free-standing (011) slab of polar orthorhombic (Pca21) ZrO2 with 8 cation layers, polar axis c, with 4 H2O taken up on each face per 38 Å² cell; r²SCAN+rVV10 (remark: this method missed its lab check; includes the effect of the field from its faces' net charge; rough, as the bare film leaves this phase); energy change from the bare film (per H2O taken up, negative if favorable): -1.116 eV
a free-standing (001) film of 6 cation layers cut from polar orthorhombic (Pca21) HfO2, polar axis c, 1×2 cell, with 1 × (OH⁻ added on the positive face and H⁺ added on the negative face) per 52 Å² cell; LDA on r²SCAN+rVV10 geometries (remark: not checked against measurements; includes the effect of the field from its faces' net charge; rough, as the bare film leaves this phase); energy change from the bare film (per pair of charges put on the faces, taking up H2O, negative if favorable): -0.423 eV
a free-standing (101) film of 8 cation layers cut from polar orthorhombic (Pca21) Hf0.5Zr0.5O2, polar axis c, Hf and Zr in alternate planes, with 4 H2O taken up on each face per 37 Å² cell; LDA on r²SCAN+rVV10 geometries (remark: the same calculation in r2SCAN+rVV10 missed its lab check; includes the effect of the field from its faces' net charge; it may have no barrier to the lower form; only metastable); energy change from the bare film (per H2O taken up, negative if favorable): -1.658 eV
substrate-free film of 4 cation layers cut parallel to (0001) from a wurtzite-type GaN crystal (P63mc), 2×2 cell, with 3 × (OH⁻ added on the positive face and H⁺ added on the negative face) per 35 Å² cell; one-shot HSE06 on r²SCAN+rVV10 orbitals and geometries (remark: not checked against measurements; rough, as the bare film leaves this phase); energy change from the bare film (per pair of charges put on the faces, taking up H2O, negative if favorable): -2.886 eV